Simulation summary

| Crystal | Symmetry | Case | Method | Remark | Defect formation energy [eV] |
|---|---|---|---|---|---|
| D03 trimanganese silicide | - | neutral Mn-on-Si antisite, 32-atom cell, Mn-rich | PBE | doubtful | 0.5 |
| CuPt-ordered GaAlAs2 | R3m | neutral As vacancy (next to 1 Al and 3 Ga), 64-atom cell, from the pure elements | PBE | doubtful | 3.4 |
| Ni5CoFeMn | P4/mmm, #123 | neutral vacant Co site, 32-atom cell, from the pure elements | PBEsol | - | 2.0 |
| TiMoS4 | P-6m2 | neutral S vacancy (next to 3 Ti), 24-atom cell, from the pure elements | PBE+D3(BJ) | - | 1.8 |